* single V adatom on a defect-free, free-standing h-BN monolayer: rev-vdW-DF2 on r²SCAN+rVV10 geometries (remark: not checked against measurements; assumes that the spin changes freely) barrier to cross the sheet from its landing position 4.62 eV
* one Cr atom on a substrate-free 1H-WSe₂ single layer with an isolated Se vacancy in the upper atomic plane of Se: rev-vdW-DF2 on r²SCAN+rVV10 geometries (remark: not checked against measurements; assumes that the spin changes freely) through-layer migration barrier for an atom landing on the upper face, relative to its landing site 2.55 eV, Ea for penetration of the sheet from below, from the landing site 0.83 eV